Calculated properties

Crystal, Symmetry, Method, Distance to the next valence band of its spin [eV]
monoclinic potassium gadolinium copper oxide (KGdCuO3), C2/m, r²SCAN, 0.03
tetragonal francium silver chloride (Fr2AgCl4), P4/mmm, r²SCAN+rVV10, 0.98
Li2MnSiS4, Pna21, r²SCAN, 0.00
monoclinic potassium iron palladium oxide (KFePd3O8), Cm, r²SCAN, 0.34